| compound | space group | case | theory | remark | result |
|---|---|---|---|---|---|
| indium zinc oxide (amorphous, 1 In per 1 Zn) | - | O atom (bonded to 2 In and 2 Zn; 2.55 Å from the defect) at an O vacancy (charge +2; the missing O was bonded to 4 In; nearest metals In at 2.2 Å, In at 2.3 Å, In at 2.4 Å, In at 2.8 Å and Zn at 3.2 Å) | r²SCAN | such values missed their lab check; a learned potential made the glass | ¹⁷O C_Q 3.55 MHz; η (EFG) 0.54 |
| VSi2 (vanadium disilicide) | P6_222 | substrate-free layer, 1.07 nm thick, parallel to the (10-11) plane, 23 atomic planes, both surfaces truncated at the Si plane 0.60 Å above the next Si plane | RPBE on rescaled r2SCAN geometries | functionals differ widely on its moments | maximum atomic magnetic moment 0.00 μ_B |
| gallium zinc oxide (amorphous, 1 Ga per 1 Zn) | - | O atom (neighbours Ga at 1.86 Å (which has 4 O), Ga at 1.94 Å (4 O), Zn at 2.10 Å (4 O), Zn at 2.25 Å (5 O); 2.4 Å from the defect) at an O vacancy holding one H (charge +1; as H on metal; the missing O was bonded to 1 Ga and 2 Zn; nearest metals Zn at 2.0 Å, Ga at 2.1 Å, Zn at 2.3 Å, Ga at 2.9 Å and Ga at 3.2 Å) | HSE06 ΔSCF on r2SCAN geometries | not checked against measurements; a learned potential made the glass; without the cell's charged background, about 0.2 eV higher per unit of positive charge | O 1s core-level binding energy shift relative to the O average in the defect-free film 0.23 eV |
| Co (cobalt) | Fm-3m | Ti_Co-C_i pair, 108-site supercell, pair separation 3.05 Å, 3 common host neighbors, C coordinated by 6 Co | r²SCAN | - | Ti site moment, m(Ti) 0.69 μ_B; C site moment, m(C) 0.14 μ_B |
| gas-phase dissociative ionization e⁻ + WCl5(NMe3) → WCl4(NMe3)⁺ + Cl + 2 e⁻ | - | - | r2SCAN-D4//ωB97X-D3(BJ) | not checked against measurements | thermochemical threshold at 0 K 9.93 eV |
| the aqueous cleavage of the Ge-O bond of Ge(OH)-OGeOH (a cluster model of GeO) by HCl | - | 3 further explicit waters, etchant at 1 mol/L, its parts already together, an alternative to the lowest path found, associative path | PBE0-D3(BJ)/SMD//B3LYP-D4 | this method missed its lab check; rough, as a constrained structure stands in for a saddle | Δ‡G at 25 °C (greatest increase from the reactants or any preceding local minimum) 28.3 kJ mol⁻¹ |
| AbC AcB-stacked antiparallel heterobilayer of CdI2-type ZnBr2 (top) and HfSe2 (bottom) | - | sites labeled bottom to top, uppercase for anions and lowercase for cations, strained to the same lattice parameter | HSE06-D3(BJ) on r2SCAN+rVV10 geometries | not checked against measurements | potential step ΔV (upper minus lower vacuum) 80.6 mV |
| H3O⁺-mediated Mo–O bond hydrolysis in MoO2(OH)–OMoO2OH (MoO3 cluster model) in aqueous solution | - | explicit solvation by 4 extra waters, 1 molar etchant, hydrolytic mechanism | ωB97M-V/SMD//B3LYP-D4 | this method missed its lab check; the metal has fewer neighbors than in many solids, so may react far more easily than its film; the metal may hold too few waters; ωB97M-V's barriers on metals are below measured ones; forms with a further bridge, which can be much lower, were left out | gas-phase electronic component of the free-energy barrier at 25 °C -4.8 kJ mol⁻¹; continuum solvation contribution to ΔG‡ at 25 °C -31.5 kJ mol⁻¹; zero-point component ΔE_ZPE of the Gibbs activation energy at 25 °C 15.7 kJ mol⁻¹; thermal enthalpy term ΔH‡_therm of the Gibbs energy of activation at 25 °C -3.8 kJ mol⁻¹; ΔG‡ − ΔH‡ at 25 °C (entropic term, −TΔS‡) 67.2 kJ mol⁻¹ |